PrBi6Te (space group P4/nmm) by r2SCAN meta-GGA -> E_f -0.42 eV per atom
Pb2CdTeO6 (space group P2_1/c) by r2SCAN meta-GGA -> electronic dielectric permittivity εel (r2SCAN meta-GGA) 5.34
KC2O3F3 (space group Cm) by PBE0 -> magnetic moment per atom 0.00 μB per atom
NaCuS (space group P4/nmm) by GGA-PBE -> magnetic moment per atom 0.00 μB per atom
As2Te3 (space group Pnma) by r²SCAN+rVV10 -> E_f 0.04 eV per atom [observed: As2Te3 (C2/m): formation enthalpy -38 kJ/mol]
AsBrCl4 (space group P-43m) by rev-vdW-DF2 -> magnetic moment per atom 0.00 μB per atom
RbLu2F7 (space group Imma) by r²SCAN+rVV10 -> magnetic moment per atom 0.00 μB per atom
PrB3O6 (space group C2/c) by r²SCAN+rVV10 -> E_f -2.99 eV per atom